First-principles data

low-density non-crystalline SiO2, one HF molecule, static geometry at the minimum-energy site of one simulation cell, centre 2.65 Å from the closest atom of the guest-free glass, closest contact H···O = 1.71 Å; r2SCAN+rVV10 (remark: the glass is a bond-switching model); highest harmonic frequency of the guest (host atoms fixed) 3590 cm^-1; 2nd highest harmonic frequency from the guest-only partial Hessian 750 cm^-1; guest harm. vib. freq. (3rd highest, glass fixed) 630 cm^-1; guest harm. vib. freq. (4th highest, glass fixed) 190 cm^-1; guest harm. vib. freq. (5th highest, glass fixed) 80 cm^-1; guest harm. vib. freq. (6th highest, glass fixed) 60 cm^-1